Computed values

r²SCAN+rVV10 gives monoclinic La6As2PS3 [C2/m, monoclinic] a C46 of -11.0 GPa. r²SCAN+U predicts that monoclinic Ba3ZnMo2O9 [C2, monoclinic] has a m_e* of 2.10 m_e. r2SCAN meta-GGA gives orthorhombic LaYPtCu [Amm2, orthorhombic] a calculated E_g (with SOC) of 0.00 eV. r2SCAN meta-GGA gives triclinic Li4PoO5 [P-1, triclinic] an E above hull of 0.0 meV/atom, a cohesion energy of 3.93 eV per atom, a mass density of 5.38 g/cm³ and a formation enthalpy with spin-orbit coupling of -1.595 eV per atom. r2SCAN meta-GGA gives tetragonal Sr2Cu2CoO2Se2 [I4/mmm, tetragonal] a Cu quadrupolar coupling magnitude of 0.866 MHz, a highest zero-field quadrupole resonance frequency of the Cu nuclei of 0.433 MHz, an electric field gradient (EFG) V_zz at cobalt nuclei of -5.96 ×10²¹ V/m², a (V_xx − V_yy)/V_zz at the Co site of 0.00, a Co quadrupolar coupling magnitude of 60.6 MHz and a highest zero-field quadrupole resonance frequency of the Co nuclei of 13.0 MHz. r2SCAN meta-GGA gives monoclinic Y2ScZrAs4 [P2/m, monoclinic] an electric field gradient (EFG) V_zz at scandium nuclei of 0.38 ×10²¹ V/m², a (V_xx − V_yy)/V_zz at the Sc site of 0.79, a Sc quadrupolar coupling magnitude of 2.02 MHz, a highest zero-field quadrupole resonance frequency of the Sc nuclei of 0.403 MHz, an electric field gradient (EFG) V_zz at zirconium nuclei of 1.07 ×10²¹ V/m² and a (V_xx − V_yy)/V_zz at the Zr site of 0.33. r²SCAN+U predicts that triclinic Mn3(SeO3)3·H2O [P-1, triclinic] has a H–O nearest-neighbor distance of 0.97 angstrom, a Se–O nearest-neighbor distance of 1.67 angstrom and a Mn–O nearest-neighbor distance of 2.07 angstrom. r2SCAN meta-GGA predicts that tetragonal CaZnAs2 [P4/nmm, tetragonal] has an interband imaginary permittivity ε″ at 0.5 eV of 1.8, an interband imaginary permittivity ε″ at 0.75 eV of 16, an interband imaginary permittivity ε″ at 1 eV of 4.3, an interband imaginary permittivity ε″ at 1.25 eV of 2.3, an interband imaginary permittivity ε″ at 1.5 eV of 2.0 and an interband imaginary permittivity ε″ at 2 eV of 2.0. r²SCAN+rVV10 predicts that monoclinic niobium tetrachloride (NbCl4) [C2/m, monoclinic] has a hole effective mass along the b axis of 25 m_e. r2SCAN meta-GGA gives tetragonal Ba2Pt4ZnIn3 [P-4m2, tetragonal] an interband imaginary permittivity ε″ at 0.5 eV of 57, an interband imaginary permittivity ε″ at 0.75 eV of 40, an interband imaginary permittivity ε″ at 1 eV of 33, an interband imaginary permittivity ε″ at 1.25 eV of 26, an interband imaginary permittivity ε″ at 1.5 eV of 19 and an interband imaginary permittivity ε″ at 2 eV of 12. r2SCAN meta-GGA predicts that orthorhombic V4WRh5 [Pmmm, orthorhombic] has a Fermi-level density of states g(E_F) in the presence of SOC of 0.86 per eV per atom and a cohesive energy with SOC of 5.58 eV per atom. r²SCAN+rVV10 predicts that Ba3NbP3O [Pnma] has a C11 of 91.4 GPa, a C12 of 26.4 GPa, a C13 of 19.8 GPa, a C22 of 93.5 GPa, a C23 of 32.7 GPa and a C33 of 71.2 GPa.